With PBEsol+D3(BJ), we obtain for the (100) surface of AgZnGa [I4mm] (12.1 Å film) (remark: doubtful) a density of states within about 0.2 eV of the Fermi energy of 0.257 states/eV per atom. With HSE06, we obtain for the (11-20) facet of Ba2SrCa [R3m] (6.2 Å film) (remark: doubtful: the cells may differ in a second way, such as a distortion that only some of them made, so their differences needn't come from the stated change) a density of states within about 0.2 eV of the Fermi energy of 1.560 states/eV per atom. With HSE06, we obtain for a film, in (0001) orientation, of TaRu3 (about 9 Å thick, with Co for the outermost Ru) (remark: doubtful: the cells may be in different spin or electronic states, so their differences needn't come from the stated change) a density of states within about 0.2 eV of the Fermi energy of 0.465 states/eV per atom, a spin polarisation in the vicinity of the Fermi level of 5.17 % and a highest spin moment of any atom of 1.934 Bohr magnetons. Calculations on the (110) surface of MgWRh2 [P4/mmm] (10.1 Å film) with LDA yield a density of states within about 0.2 eV of the Fermi energy of 0.597 states/eV per atom. With BLYP, we obtain for the (100) facet of Rh5Pt2 [I4/mmm] (4.0 Å film) a density of states within about 0.2 eV of the Fermi energy of 2.274 states/eV per atom. With WC, we obtain for the (100) facet of BaFeRhAs2 [I-4m2] (6.0 Å film) a density of states within about 0.2 eV of the Fermi energy of 0.648 states/eV per atom, a spin polarisation in the vicinity of the Fermi level of -33.97 % and a highest spin moment of any atom of 2.184 Bohr magnetons. Calculations on Ba2SrAu6 [P6/mmm] with r²SCAN yield a density of states within about 0.2 eV of the Fermi energy of 0.300 states/eV per atom. With PBEsol, we obtain for Ba2CuZn [R3m] a density of states within about 0.2 eV of the Fermi energy of 0.831 states/eV per atom, a Fermi velocity averaged over the Fermi surface of 3.938 10⁵ m/s, a G_Hill of 6.40 GPa, a Young's modulus (Voigt–Reuss–Hill average) of 16.88 GPa, an elastic constant C11 of 33.35 GPa and an elastic constant C12 of 16.79 GPa. With PBEsol, we obtain for the (110) facet of TiNi4 [I4/m] (7.9 Å film) a density of states within about 0.2 eV of the Fermi energy of 1.046 states/eV per atom. Calculations on the (100) surface of ZrTiZnGa [I-4m2] (4.1 Å film) with r2SCAN+D3(BJ)-ATM yield a density of states within about 0.2 eV of the Fermi energy of 1.853 states/eV per atom. Calculations on the (11-20) facet of YGa3Al2 [P-3m1] (9.0 Å film) with r²SCAN (remark: doubtful) yield a density of states within about 0.2 eV of the Fermi energy of 0.595 states/eV per atom. Calculations on the (10-11) facet of Pt3Zn2 [R-3m] (9.7 Å film) with HSE06 yield a density of states within about 0.2 eV of the Fermi energy of 0.394 states/eV per atom. Calculations on the (001) facet of Ti6CN2 [P4_2/mnm] (4.6 Å film) with PBEsol yield a density of states within about 0.2 eV of the Fermi energy of 1.098 states/eV per atom. With vdW-DF3-opt2, we obtain for the (100) facet of Y3Ni2Si2 [Immm] (10.0 Å film) a density of states within about 0.2 eV of the Fermi energy of 0.873 states/eV per atom. With optB86b-vdW, we obtain for ScZnIn [P6_3mc] a density of states within about 0.2 eV of the Fermi energy of 0.257 states/eV per atom. Calculations on the (10-10) surface of Ba2Pd6CuP [R-3m] (7.8 Å film) with PBEsol yield a density of states within about 0.2 eV of the Fermi energy of 0.500 states/eV per atom. With LDA+SOC, we obtain for an isolated sheet of V2Se [P4/nmm] (2 layers) a density of states within about 0.2 eV of the Fermi energy of 0.835 states/eV per atom. Calculations on Ti2MnFe [P4/mmm] with r²SCAN (remark: doubtful) yield a density of states within about 0.2 eV of the Fermi energy of 0.608 states/eV per atom, a Fermi velocity averaged over the Fermi surface of 3.665 10⁵ m/s, a spin polarisation in the vicinity of the Fermi level of -52.15 %, a G_Hill of 71.13 GPa, a Young's modulus (Voigt–Reuss–Hill average) of 132.2 GPa and an elastic constant C11 of 184.0 GPa. Calculations on the (11-20) facet of MgScS2 [R-3m] (10.8 Å film) with PBEsol yield a density of states within about 0.2 eV of the Fermi energy of 0.624 states/eV per atom. With r²SCAN, we obtain for the (10-10) facet of Ni2Cu7 [P-31m] (7.5 Å film) a density of states within about 0.2 eV of the Fermi energy of 0.605 states/eV per atom. Calculations on the (001) facet of Nb8Fe [Fmmm] (20.5 Å film) with HSEsol yield a density of states within about 0.2 eV of the Fermi energy of 0.792 states/eV per atom. With MVS, we obtain for ScPdCuSn [F-43m] a density of states within about 0.2 eV of the Fermi energy of 0.340 states/eV per atom and a Fermi velocity averaged over the Fermi surface of 5.514 10⁵ m/s. Calculations on the (110) surface of PtAu3 [Pmmm] (7.0 Å film) with PBEsol (remark: doubtful) yield a density of states within about 0.2 eV of the Fermi energy of 0.410 states/eV per atom. Calculations on the (001) facet of Pd5Se2 [C2/c] (13.6 Å film) with optB88-vdW yield a density of states within about 0.2 eV of the Fermi energy of 0.577 states/eV per atom.